1. body-centered cubic Mo, substitutional Ti: PBEsol (remark: this method missed its lab check) relaxation volume -0.3 Å³, dE_f/dε for biaxial strain in the (110) plane, tension positive 6 meV/%, strain coefficient of the formation energy for uniaxial stress along [100], tension positive 3 meV/%
2. near-interfacial O vacancy in the Al$_{2}$O$_{3}$/GaAs(001) heterostructure (Ga-terminated substrate), 0.1 Å into the amorphous Al2O3 from interface 1, the upper cation-terminated (001) face of GaAs against Al2O3, total charge +1, reaction: H in the O vacancy → the vacancy + H on a nearby anion: r²SCAN (remark: one path at one site in one model; the products have a lower arrangement; only H's modes are counted; not checked against measurements) vibrational zero-point term in the forward activation barrier for ¹H -0.053 eV, ΔZPE of the forward barrier for D -0.037 eV, ΔZPE of the reverse barrier with hydrogen -0.170 eV, zero-point contribution to the barrier of the back reaction with deuterium -0.120 eV, ZPE correction to the reaction energy (H) 0.117 eV, zero-point vibrational energy (ZPVE) correction to the energy of reaction, deuterium case 0.083 eV
3. amorphous phase of In-Ga-Zn-O with 1:1:2 cation stoichiometry, 18 In atoms, undefected host, quenched structure no. 6: LAK on r2SCAN geometries (remark: such values missed their lab check, which had only other elements; a learned potential made the glass) avg. ¹¹⁵In QCC magnitude (C_Q, all sites) 198 MHz, site-averaged magnitude of the ¹¹⁵In NMR quadrupolar coupling C_Q (8 sites with 5 O in the first coordination shell) 219 MHz, site-averaged magnitude of the ¹¹⁵In NMR quadrupolar coupling C_Q (10 sites with 6 O in the first coordination shell) 181 MHz
4. fcc Al(111) / Al-terminated θ-CuAl2(110) junction, listed bottom to top, 3:1 surface-cell match, strain ≤ 1%, close-packed rows parallel: LAK + Landauer transport (remark: the same calculation in r2SCAN missed its lab check on sharp joins of pure metals; an idealized interface) specific resistance 0.685 fΩ m², mean electron reflection probability for incidence from the lower Al 55.3 %, mean R for electrons entering the interface from the upper CuAl$_{2}$ 29.5 %, Landauer–Büttiker conductance per unit area 0.6192 ×10¹⁵ S/m²
5. amorphous In-Ga-Zn oxide (In:Ga:Zn = 4:1:1), O atom (bonded to 2 In, 1 Ga and 1 Zn; 2.85 Å from the defect) at an O vacancy holding one H (charge +1; as H on metal; the missing O was bonded to 2 In, 1 Ga and 1 Zn; nearest metals In at 2.1 Å, Ga at 2.1 Å, In at 2.2 Å, Zn at 2.4 Å and Zn at 3.4 Å): r²SCAN (remark: such values missed their lab check; a learned potential made the glass) ¹⁷O C_Q -4.34 MHz, EFG asymmetry parameter η 0.87
6. polar orthorhombic (Pca21) HfO2 with Sr on 3.12% of the cation sites and compensating vacancies on 1.56% of the O sites, (001) film at +1% biaxial strain, one quasi-random Hf31SrO63 cell, uniform polarization reversal with oxygen crossing the cation planes, through Pbcm: r2SCAN+rVV10 (remark: not checked against measurements) energy barrier for polarization reversal 164.2 meV per formula unit, energy of the switched state referenced to the as-built state, dopants staying on the same sites -0.1 meV per formula unit, spontaneous polarization P$_{s}$ (half the switched charge along c) 67.0 μC/cm²
7. BaGe (Cmcm), r²SCAN meta-GGA geometry, axes labelled b, a, c from longest to shortest: r2SCAN with spin–orbit coupling + Boltzmann transport with a constant mean free path (remark: the same calculation in r2SCAN missed its lab check; the mean Hall coefficient's sign depends on the scattering that is assumed; so anisotropic that a polycrystal's value can lie far from the mean) low-field Hall coefficient R$_{0}$ for H ∥ a at T = 295 K -52.6 ×10⁻¹⁰ m³/C, weak-field ordinary Hall coefficient at 295 K with the magnetic field along the b axis 13.7 ×10⁻¹⁰ m³/C, ordinary Hall resistivity per unit field ρ$_{H}$/B at 295 K for weak B along c (negative for electron-like conduction) -54.8 ×10⁻¹⁰ m³/C, ordinary R$_{H}$ at 295 K (low-field limit, directional average, negative if electron-like) -31.2 ×10⁻¹⁰ m³/C
8. [PdCl$_{4}$]²⁻ dissolved in water, square planar, S = 0: B3LYP-D4/C-PCM with no outer waters maximum harmonic frequency ω$_{max}$ 292 cm^-1
9. a regular In-O bond near the interface of amorphous SiO2 on amorphous InGaZnO4 (model 2), 0.4 Å into the amorphous SiO2 from interface 1, total charge 0, reaction: In-O + HF → In-F + H-O: r²SCAN (remark: one path at one site in one model; the bonds that change differ from those named; not checked against measurements) forward reaction barrier 1.23 eV
10. zinc-blende GaP, Ru dopant on a Ga site: DD-RSH-CAM nearest-neighbour Ru–P distance, charge state +1 2.26 Å, Ru off-site displacement, q = +1 0.06 Å, nearest-neighbour Ru–P distance, charge state 0 2.26 Å, Ru off-site displacement, q = 0 0.07 Å, nearest-neighbour Ru–P distance, charge state -1 2.24 Å, Ru off-site displacement, q = -1 0.25 Å
11. gaseous GaCl(NH3), name: amminechlorogallium: ωB97M-V//ωB97X-D3(BJ) (remark: not checked against measurements) ionization energy without geometry relaxation 8.80 eV, adiabatic ionization potential 8.15 eV
12. dissociation of adsorbed MoCl$_{3}$ into adsorbed MoCl$_{2}$ and Cl on Mo/Si-terminated tetragonal MoSi$_{2}$(110): optB88-vdW//rev-vdW-DF2 (remark: the same calculation in rev-vdW-DF2 missed its lab check; no saddle, and the path may rise further) peak energy of the proposed reaction pathway with respect to the adsorbed reactant 0.06 eV
13. carbon-depositing step CH$_{3}$C(C)C* → CH$_{3}$CC* + C* on the (0001) face of ruthenium: optB88-vdW//rev-vdW-DF2 (remark: not checked against measurements) ΔE$_{rxn}$ (species adsorbed separately) -0.23 eV
14. 2H-AlN, Zr dopant on an Al site, defect charge +1, concentration 1e20 cm⁻³, carrier-phonon scattering not included: HSE06 (partly with r2SCAN force constants) + T-matrix and Boltzmann transport (remark: the same calculation in r2SCAN missed its lab check on dopants that give free carriers; the defect's scattering is probably a little low) κ$_{lat}$ perpendicular to c at room temperature 141 W/m·K, lattice thermal conductivity along the c axis at room temperature 138 W/m·K
15. bare (0001) surface of α-Al$_{2}$O$_{3}$, ordered monolayer of the phosphonic acid C6H7O3P (R-PO(OH)2 → RPO3H* + H*, R = phenyl, H* on a surface anion): BEEF-vdW on rev-vdW-DF2 geometries (remark: this kind of calculation missed its lab check; at one density or more, protons moved, so the layer isn't quite the equation's product; at one density or more, includes a rearrangement of the surface) surface density that minimises the energy per adsorbed molecule (2.56, 3.41 and 5.11 compared) 2.56 molecules/nm²
16. Mo(NH$_{2}$)* → Mo(NH)* + H* on the Mo/N-terminated β-Mo$_{2}$N(001) surface: harmonic transition-state theory on rev-vdW-DF2 (remark: this method missed its lab check on barriers; the program warned about an electronic state) log10(k$_{rev}$/s⁻¹) at 300 °C, per site at unit coverages 2.3
17. Cu$_{2}$O(100) slab with 5.6 bridge-bonded OH per nm² (native Cu oxide model), tetrakis(tert-butoxo)hafnium adsorbed, 1.43 nm² supercell: transition-state theory on HSE06-D3(BJ)//r2SCAN+rVV10 (remark: not checked against measurements; crowded by its periodic images; includes a rearrangement of the surface) Arrhenius activation energy for molecular desorption (250 °C) 1.40 eV, log10 of the rate constant for non-dissociative desorption in s⁻¹ at 150 °C 6.4, log10 of the rate constant for non-dissociative desorption in s⁻¹ at 250 °C 9.7, log10 of the rate constant for non-dissociative desorption in s⁻¹ at 350 °C 11.8
18. gas-phase reaction GeCl3(NEt2) → GeHCl3 + EtN=CHMe: ωB97M(2)//PBE0-D3(BJ) (remark: not checked against measurements) reaction enthalpy at 298 K 100.2 kJ mol⁻¹
19. O$_{2}$ on (111)-oriented iridium with a preadsorbed MeCp density of 1.2 × 10¹⁴ cm⁻², surface cell area 1.61 nm²: rev-vdW-DF2 (remark: this method missed its lab check on clean surfaces; the clean surface's cell may differ in width) weakening of adsorption relative to the clean surface (positive if weaker) -0.14 eV
20. regular O atom near the interface of amorphous Al$_{2}$O$_{3}$ on cubic bixbyite (Ia3̄) In$_{2}$O$_{3}$(001), 1.2 Å into the amorphous Al2O3 from interface 1, total charge +1, reaction: O-H → H on another O, sought towards the channel's middle: HSE06 + transition-state theory with a kT/h prefactor (remark: one path at one site in one model; not checked against measurements) log10 k$_{f}$ (k$_{f}$ in s⁻¹, ZPE-corrected) at 125 °C -2.1, log10 k$_{f}$ (k$_{f}$ in s⁻¹, ZPE-corrected) at 400 °C 4.3
21. aqueous [WO2(C3H2O4)(OH)2]²⁻, octahedral, singlet, ligand bound by 2 carboxyl O; ligand, in any protonation state: malonate: B3LYP-D4/C-PCM with 12 explicit outer waters ⟨r(W–O_carboxyl)⟩ 2.176 Å, average W=O bond length 1.766 Å, d$_{avg}$(W–OH) 1.945 Å, number of hydrogen bonds donated to outer-sphere water molecules 2, n$_{HB}$ accepted from outer-shell waters 8
22. amorphous InGaZnO$_{4}$ cooled from the melt at 3 K/ps, O atom (bonded to 2 In and 1 Ga; 3.98 Å from the defect) at an O vacancy (charge +2; the missing O was bonded to 2 Ga and 1 Zn; nearest metals Ga at 1.9 Å, Zn at 1.9 Å, Ga at 2.0 Å, Zn at 3.2 Å and Zn at 3.3 Å): r²SCAN (remark: not checked against measurements; a learned potential made the glass; without the cell's charged background, about 0.2 eV higher per unit of positive charge; with the core hole its sign may differ) initial-state chemical shift of the O 1s binding energy from its mean in the defect-free film 0.13 eV, defect-induced initial-state shift in the O 1s binding energy of the same atom 0.14 eV
23. B-Ta$_{2}$O$_{5}$, F dopant on an O site, 8f Wyckoff site, 2 Ta neighbours, mean distance 1.92 Å: r²SCAN unpaired-electron count n$_{unp}$ at a net charge of +1 0.0, unpaired-electron count n$_{unp}$ at a net charge of 0 1
24. gaseous Ge(OH)(dmap)⁻, doublet, rearranged, anion of: (1-dimethylamino-2-propoxo)(hydroxo)germanium: ωB97X-D3(BJ) (remark: the ion is at best metastable) net Hirshfeld charge on the Ge atom -0.21 e, Hirshfeld spin on Ge 0.82
25. otherwise H-covered Si(001)-2×1, with one C atom in the nearest like top site that isn't bonded to the site, reaction Cl* + H* → HCl(g) (recombinative desorption) at the two atoms of one dimer (Si-Cl and Si-H), 2.36 nm² cell: transition-state theory on rev-vdW-DF2//r2SCAN+rVV10 (remark: r2SCAN+rVV10 missed its lab check on barriers; the products lie above the transition state; the saddle may be that of another motion) log10 of the rate constant in s⁻¹ at 400 °C -5.0, log10 of the rate constant in s⁻¹ at 600 °C -0.7, log10 of the rate constant in s⁻¹ at 800 °C 2.1, log10 of the rate constant in s⁻¹ at 1000 °C 3.9
26. zinc-blende InAs, C dopant on an In site, defect charge +1, concentration 1e20 cm⁻³, carrier-phonon scattering not included: PBEsol (partly with r2SCAN force constants) + T-matrix and Boltzmann transport (remark: the same calculation in r2SCAN missed its lab check on dopants that give free carriers; from a small supercell, whose images affect the defect strongly; the host's gap nearly or wholly closes in this functional) average phonon-defect relaxation rate 1/τ at 0.5 THz, mass mismatch only 0.057 ns⁻¹, average phonon-defect relaxation rate 1/τ at 1 THz, mass mismatch only 1.2 ns⁻¹, average phonon-defect relaxation rate 1/τ at 1.5 THz, mass mismatch only 15 ns⁻¹, average phonon-defect relaxation rate 1/τ at 2 THz, mass mismatch only 40 ns⁻¹
27. a vacancy of Se beside a vacancy of Se across the layer in free-standing monolayer 1T-PtSe2: HSE06 (remark: may be a broken-symmetry spin state; such sites, shapes and spins missed their lab check) total spin magnetization for charge state 0 0.0 Bohr magnetons
28. Σ43 (556)[1-10] symmetric tilt grain boundary in bcc W: r²SCAN (remark: this method missed its lab check) grain boundary energy 2.676 J/m^2, BFV (boundary free volume per unit area) 0.30 Å
29. clean cobalt (0001) surface, ordered monolayer of the amine C18H39N (R-NH2 → RNH2*, R = octadecyl): r2SCAN+rVV10 on rev-vdW-DF2 geometries (remark: not checked against measurements; a small difference, which magnifies errors) reaction energy per additional molecule as coverage goes from 3.81 to 4.76 nm⁻² (negative if favourable) -1.8 eV, reaction energy per additional molecule as coverage goes from 4.76 to 5.44 nm⁻² (negative if favourable) -1.9 eV
30. bare (100)-oriented silicon surface with asymmetric dimers in a primitive (2×2) pattern, surface Si atom (bonded to H and 3 Si; 0.3 Å below the adsorbate-free surface's top heavy atom) beside reacted HCl (split into Cl (on Si) and H (on Si)), adsorption density 0.85 nm⁻²: r2SCAN+rVV10 (remark: other products may be lower) bond distance R(Si–H) 1.49 Å, smallest bond length d(Si–Si) 2.36 Å, largest bonded Si–Si distance 2.41 Å
31. gas-phase dissociation GeMe3(dmae) → GeMe2(dmae) + CH3, dmae: 2-dimethylaminoethoxo: ωB97M-V//ωB97X-D3(BJ) (remark: not checked against measurements) BDE(0 K) 3.34 eV
32. bare β-Ga2O3(010), surface O atom (bonded to 3 Ga; 1.7 Å below the surface's top heavy atom; one of 8 alike): r2SCAN ΔSCF on r2SCAN+rVV10 geometries (remark: its lab check passed, but had no case like this; the surface is metastable, as it has a lower form) O 1s ionization potential (IP, relative to vacuum, aligned to one experimental line) 536.18 eV, O 1s relative binding energy (substrate line set to zero) -0.16 eV, initial-state term of ΔE$_{B}$(O 1s) relative to the substrate line -0.09 eV, final-state term of ΔE$_{B}$(O 1s) relative to the substrate peak -0.07 eV